trigonal TiO2 (P3221, #154) / DFT-HSE06 / calculated E_gap: 5.06 eV; vs lab value: TiO2 (anatase, I41/amd): band gap = 3.2 eV (bulk value)
orthorhombic TaMo (Cmmm, #65), -0.8% equibiaxial strain in (001) / optB88-vdW / calculated E_gap: 0.00 eV